Calculated properties

NiRuSi4 (P4/mmm); DFT-PBEsol (remark: doubtful: it includes the strain energy of another functional's geometry); formation energy referenced to the Fm-3m phases of NiSi2 and RuSi2: -55.67 meV per atom